Calculated properties

La$_3$Pd$_3$Te$_4$ in I$\bar{4}$3d; r2SCAN+rVV10; avg. Bader charge (La) 1.60 e; avg. Bader charge (Pd) -0.64 e; avg. Bader charge (Te) -0.72 e
PtAu$_2$Sn$_2$Sb$_2$ in C2/m; DFT (r2SCAN); platinum 5d density of states at the Fermi energy per eV per platinum atom 0.27; gold 5d density of states at the Fermi energy per eV per gold atom 0.11; tin 5s density of states at the Fermi energy per eV per tin atom 0.086; tin 5p density of states at the Fermi energy per eV per tin atom 0.49; antimony 5s density of states at the Fermi energy per eV per antimony atom 0.078; antimony 5p density of states at the Fermi energy per eV per antimony atom 0.50
Y$_5$Sb$_4$Se in Immm; r2SCAN+rVV10; minimum yttrium–selenium bond distance d$_{min}$ 3.01 Å; minimum yttrium–antimony bond distance d$_{min}$ 3.04 Å
Ag$_3$Bi$_4$O$_{12}$ in Im$\bar{3}$; DFT (r2SCAN); Fermi-level density of states 0.24 per eV per atom
RbCaBiCl6 in P-31c; r2SCAN+rVV10; avg. Bader charge (Rb) 0.89 e; avg. Bader charge (Ca) 1.60 e; avg. Bader charge (Bi) 1.77 e; avg. Bader charge (Cl) -0.71 e
SrFe$_2$AmO$_6$ in Pmn2$_1$; r2SCAN+U; Fe 3d PDOS per atom integrated over occupied states 5.7; Fe 3d-band center vs. VBM (occupied states) -5.56 eV; Am 6d PDOS per atom integrated over occupied states 1.3; Am 6d-band center vs. VBM (occupied states) -3.54 eV; Am 5f PDOS per atom integrated over occupied states 5.9; Am 5f-band center vs. VBM (occupied states) -1.23 eV
Mg$_6$InSn in P4/mmm; DFT (r2SCAN); DOS(E$_F$) (with SOC) 0.38 per eV per atom
SrRh$_2$SiAs in I4mm; DFT (r2SCAN); strontium 4d density of states at the Fermi energy per eV per strontium atom 0.37; rhodium 4d density of states at the Fermi energy per eV per rhodium atom 0.70; silicon 3p density of states at the Fermi energy per eV per silicon atom 0.18; arsenic 4s density of states at the Fermi energy per eV per arsenic atom 0.014; arsenic 4p density of states at the Fermi energy per eV per arsenic atom 0.49
Mg$_4$Rh$_2$In$_3$ in C2/m; DFT (r2SCAN) (remark: metallic, and in good metals electrons carry most of the heat); Pugh's ductility index (B/G) 2.14; speed of sound (longitudinal) 4.30 km/s; speed of sound (transverse waves) 2.31 km/s; average speed of sound 2.58 km/s; T$_D$ 285 K; amorphous limit of the lattice thermal conductivity 0.68 W m⁻¹ K⁻¹
Ta$_2$CuZn$_3$ in P6$_3$/mmc; DFT (r2SCAN); volume dependence of the magnetic moment, ∂ln m/∂ln V 0.47; incompressibility K 174 GPa
TiFe4Al8 in I4/mmm; DFT (r2SCAN); volume dependence of the magnetic moment, ∂ln m/∂ln V 1.84; incompressibility K 125 GPa
AgGaSnSe$_4$ in I$\bar{4}$; DFT (r2SCAN); band gap E$_g$ neglecting spin-orbit coupling (r2SCAN) 1.34 eV [observed: AgGaSnSe4 (tetragonal): band gap = 1.7 eV]
NiFeIrO6 in P-31c; r2SCAN+U; mean Bader basin volume V$_{Bader}$ of Ni 8.8 Å^3; mean Bader basin volume V$_{Bader}$ of Fe 7.2 Å^3; mean Bader basin volume V$_{Bader}$ of Ir 10.2 Å^3; mean Bader basin volume V$_{Bader}$ of O 11.2 Å^3
C$_{14}$H$_{16}$MnN$_2$O$_6$ in P2$_1$/c; r2SCAN+rVV10; energy above the ground-state hull 150 meV/atom; crystal binding energy relative to isolated atoms 4.94 eV/atom; crystal density 1.69 g/cm^3
Ba$_2$CaCuMn$_2$F$_{14}$ in C2/c; r2SCAN+U; magnetization M 0.3 μB/atom
SrZr$_5$N$_7$ in Cmcm; DFT (r2SCAN); average volume per atom 13 Å³ per atom